First-principles data

Compound & Case & Method & Remark & Result \\
\hline
isolated neutral Cl–Co atom pair & lowest state found, a positive value means Co is the positive end of the dipole & scalar-relativistic r²SCAN & - & electric dipole moment at an internuclear distance of 0.2 Å -3.60 D; electric dipole moment at an internuclear distance of 0.25 Å -5.10 D; electric dipole moment at an internuclear distance of 0.3 Å -3.73 D; electric dipole moment at an internuclear distance of 0.35 Å -2.55 D; electric dipole moment at an internuclear distance of 0.4 Å -1.71 D; electric dipole moment at an internuclear distance of 0.45 Å -1.34 D \\
wurtzite AlN with Mg on 12.5% of the cation sites and compensating vacancies on 4.17% of the N sites & stress-free, one quasi-random Al42Mg6N46 cell & r²SCAN+rVV10 & - & static dielectric constant perpendicular to c at fixed strain 8.09; clamped static relative permittivity along the c axis 9.73 \\
bare Ru(0001) & reaction [C5H7O2]* + HfCp2Cl2 → Cl* + [C5H7O2]Hf(C5H5)2Cl* (HfCp2Cl2 = dichlorobis(cyclopentadienyl)hafnium) at a full inhibitor layer of acetylacetone (enol) (bound by Hacac → C5H7O2* + ½ H2; 2.5 per nm²), 1.57 nm² cell, gas at 10 Pa & transition-state theory on optB88-vdW//r²SCAN+rVV10 & not checked against measurements; an unconfirmed saddle; the product can fall back, so it assumes a further step that takes 1 s; with estimated vibrations & log10 of the net rate per site in s⁻¹ at 150 °C, ignoring competing reactions -1.5; log10 of the net rate per site in s⁻¹ at 250 °C, ignoring competing reactions -2.2; log10 of the net rate per site in s⁻¹ at 350 °C, ignoring competing reactions -4.1 \\
N on O's site in a stack of amorphous HfO2 and amorphous SiO2 between TiN(001) electrodes with 1.7 more O per nm² & 10.5 Å from the electrode's outer plane at interface 1 (with the amorphous HfO2) and 1.7 Å from the boundary between the oxides, in the amorphous HfO2, at a site bonded to 3 Hf, 8.6×10¹³ per cm² & r2SCAN & one site in one model & Bader charge transfer from defect to electrode, in electrons gained by the electrode -0.51; nitrogen Bader charge -1.73 e; shortest bond length of the N atom, to Hf 2.05 angstrom \\
Ga-doped tetragonal (P42/nmc) Hf$_{0.5}$Zr$_{0.5}$O$_{2}$ with Ga on 18.8% of cation sites and compensating vacancies on 4.69% of O sites & zero pressure, one Hf$_{13}$Zr$_{13}$Ga$_{6}$O$_{61}$ SQS & HSE06 on r²SCAN+rVV10 geometries & not checked against measurements; the tetragonal cell is distorted, and is tetragonal only on average & highest occupied electronic level measured from that of the polar Pca2_1 structure, with energies lined up at the anions -0.05 eV; anion-aligned conduction band edge, with the polar Pca21 phase's conduction band edge as zero 0.08 eV \\
zinc-blende SiC (3C, F-43m) with 3.12% N substitution on the C sublattice (1.5×10²¹ dopants/cm³) & periodic neutral impurities, r2SCAN lattice of the undoped host, spin-orbit coupling neglected & HSE06 on r²SCAN geometries & not checked against measurements & shift with doping of the lowest-lying state of the split conduction band minimum (CBM) -0.257 eV; spectral weight of the lowest level of the split conduction band edge 33 %; energy of the second-lowest split conduction-band-edge level in the doped crystal relative to the undoped edge -0.021 eV; CB-edge spectral weight in the 2nd-lowest split level 67 % \\
AlN (wurtzite), Mg content 8.33% and Si content 8.33% of cation sites & (0001)-oriented film at -3% biaxial strain, single Al$_{40}$Mg$_{4}$Si$_{4}$N$_{48}$ special quasirandom structure & r²SCAN+rVV10 & the same calculation in HSE06 missed its lab check & calculated energy gap (counting any defect levels) 4.46 eV \\
low-k organosilicate glass (SiCOH) with a 1:3 CH3:Si ratio (Si$_{30}$C$_{10}$O$_{55}$H$_{30}$ supercell) & reaction Si-O + HF → Si-F + H-O of one molecule with one Si-O bond, at one 1.63 Å bond picked for a low product, with the attacked Si bonded to 3 O and 1 C, and the leaving O to 2 Si at an angle of 151° to the bond, at the transition state & r²SCAN+rVV10 & the glass is a bond-switching model & Bader charge on Si at the site of attack 3.13 e; q$_{Bader}$(leaving O) -1.57 e; q$_{Bader}$(F of the molecule) -0.81 e; QTAIM charge of the transferred H atom 0.69 e \\